Computed values

With r²SCAN + a Boltzmann-Landauer line model, we obtain for a polycrystalline θ-CuAl2 interconnect line with a 1 nm nonconducting liner (AR = 2 (depth/width), T = 295 K, fully diffuse walls (p = 0), grain size equal to line width) (remark: not checked against measurements; some of the line model's inputs missed their lab checks; the comparison may favor copper; the grain boundaries' resistance may not be converged) a ratio of its resistance to that of a Cu line with a 1 nm liner at 10 nm trench width of 2.46, a ratio of its resistance to that of a Cu line with a 1 nm liner at 20 nm trench width of 2.57 and a ratio of its resistance to that of a Cu line with a 1 nm liner at 50 nm trench width of 2.82. Calculations on the product-side complex on the gas-phase ligand-exchange pathway from IrCl3 + BH3 to IrHCl2 + BH2Cl (triplet spin state) with PW6B95-D3(BJ)//ωB97X-D3(BJ) (remark: not checked against measurements; a run didn't converge; strong spin-orbit coupling is left out) yield a relative enthalpy at 298 K (vs. separated reactants) of -181.3 kJ/mol. With LAK, we obtain for La4Pb3 (space group I-43d) (at the r2SCAN equilibrium geometry) (remark: its Fermi surface is small, so slight doping could change this greatly; it has a gap, or nearly one, in some functional, so may be no metal) a product of bulk resistivity and electron mean free path, ρ₀λ, for constant mean free path of 547 ×10⁻¹⁶ Ω m². Calculations on the reaction Ge-S + HF → Ge-F + H-S of one molecule with one Ge-S bond in amorphous-phase GeS2 (in the activated complex for reaction at Ge in 4-fold S coordination, cleaving a typical 2.26 Å bond to S that links 2 Ge at an angle of 82°) with r²SCAN+rVV10 (remark: a learned potential made the glass) yield a Bader charge on the attacked Ge atom of 1.51 e, an AIM charge on the departing sulfur atom of -0.56 e, an AIM charge on the fluorine atom from the reactant molecule of -0.75 e and a partial charge (Bader) on the transferred H of 0.37 e.